r2SCAN-D4//ωB97X-D3(BJ) gives the removal of CO from gaseous ScCl3(CO) to leave ScCl3 (remark: not checked against measurements) a bond cleavage energy at 0 K of 0.71 eV.
r2SCAN+rVV10 predicts that the reaction HfCpCl3 → Hf(C5H5)Cl2* + Cl* (HfCpCl3 = trichloro(cyclopentadienyl)hafnium) at a full inhibitor layer of acetic acid (bound by AcOH → C2H3O2* + ½ H2; 7.6 per nm²) on bare Ru(0001) surface (in-plane cell area 1.57 nm²) (remark: not checked against measurements; from a constrained structure, not a true saddle; the inhibitors move aside, over an unknown barrier) has an energy of the transition state with respect to the separated reactants of 4.98 eV, an activation barrier relative to the adsorbed state of 5.43 eV and an increase in TS energy caused by the inhibitor, relative to the uninhibited surface, each at its best site of 7.86 eV.
r2SCAN with half a core hole predicts that an O atom (of a hydroxyl; neighbours In at 2.15 Å (which has 5 O), In at 2.18 Å (6 O), In at 2.43 Å (7 O); H at 0.978 Å; 0.98 Å from the defect) at interstitial H (charge +1; as a hydroxyl; nearest metals In at 2.6 Å, In at 2.7 Å, In at 2.8 Å, Ga at 2.8 Å and Zn at 2.9 Å) in amorphous phase of InGaZnO4 (270 K/ps quench) (remark: such values missed their lab check; a learned potential made the glass; includes a lasting rearrangement of the glass) has an O K-edge XANES onset shift (same atom, with defect minus without) of 2.02 eV and a ΔE_centroid (O K-edge XAS, relative to the same atom without the defect) of 1.31 eV.
transition-state theory on optB88-vdW//r2SCAN+rVV10 gives tricarbonyl(2,3-dimethylbutadiene)ruthenium adsorbed on a full inhibitor layer of trimethoxy(propyl)silane (bound by Si(nPr)(OMe)3 + H* → SiC5H13O2* + CH4O; 2.8 per nm²), less one molecule per cell, on non-crystalline SiO2 with 4.1 surface OH groups per square nanometer (1.45 nm² surface unit cell, gas-phase pressure of 10 Pa) (remark: not checked against measurements; one patch of a glass that a learned potential made; the slab has a lower form; with estimated vibrations) a log₁₀ of the equilibrium fractional surface coverage of the undissociated molecule at 250 °C, reactions excluded of -4.0.
DD-r2SCAN gives Os on the Hf site in monoclinic HfO2 (total magnetic moment 0 μB for q = -2 and 1 μB for q = -3) (remark: a lower electronic state was found; one charge is never the lowest (negative U); from an extrapolated curve; such values missed their lab check) a Franck–Condon relaxation energy in charge state -3 after a vertical transition from charge state -2 of 2.99 eV.
PBE0-D3(BJ)//ωB97X-D3(BJ) predicts that the removal of PH3 from gaseous ScCl3(PH3) to leave ScCl3 (remark: not checked against measurements) has a bond cleavage energy at 0 K of 0.94 eV.
r2SCAN+rVV10 gives h-BN-like GaN with 16.7% Gd substitution on the cation sublattice, layers constrained to be planar (fully relaxed, single Ga40Gd8N48 SQS) (remark: not checked against measurements) a relative energy with respect to the wurtzite phase of 375.8 meV per formula unit.
r2SCAN+rVV10 predicts that Ga2Cl6 on an otherwise clean Cu(111) surface (coverage 1.14 per nm², reacted: split into Ga2Cl3 (on Cu) and 3 × Cl (on Cu), 4 Ga-Cl bonds opened) (remark: this method missed its lab check; other products may be lower) has a reactive adsorption energy relative to the gas-phase molecule (negative = exothermic) of -3.65 eV.
HSE06 hybrid DFT gives OH on S's site in free-standing monolayer 1T-HfS2 (remark: depends on the cell's size; not checked against measurements) a formation energy when neutral (from O2 gas, H2 gas and α-S) of -1.32 eV.
RPBE//rev-vdW-DF2 predicts that the reaction Ir(acac)(CO)2(g) + 3 NH3(g) → Ir(s) + 3 HCN(g) + 4 CO(g) + 13/2 H2(g) (acac: acetylacetonate) (remark: this method missed its lab check, putting depositions too far uphill) has an electronic energy of reaction of 10.10 eV, a ΔrG at 200 °C, pi = 1 bar for every gas of 2.13 eV, a ΔrG at 300 °C, pi = 1 bar for every gas of 0.83 eV and a ΔrG at 400 °C, pi = 1 bar for every gas of -0.48 eV.
r2SCAN+rVV10 gives W_3 on clean α-MoO3(010) (remark: this method missed its lab check; reactions weren't searched for, so a lower one may exist) an energy of the surface-bond-breaking configuration relative to the lowest-energy intact configuration of -0.14 eV.
transition-state theory on r2SCAN+rVV10 gives the reaction EtOH → OEt* + H* (by O-H scission; EtOH = ethanol) on bare Co(0001) (0.84 nm² cell, gas at 10 Pa) (remark: this method missed its lab check on sticking probabilities; assumes that the H is carried off; with estimated vibrations) a log₁₀ of the net reaction rate per surface site (s⁻¹) at 150 °C, side reactions ignored of 0.8, a log₁₀ of the net reaction rate per surface site (s⁻¹) at 250 °C, side reactions ignored of 0.8, a log₁₀ of the net reaction rate per surface site (s⁻¹) at 350 °C, side reactions ignored of 0.9 and a log₁₀ of the net reaction rate per surface site (s⁻¹) at 450 °C, side reactions ignored of 1.0.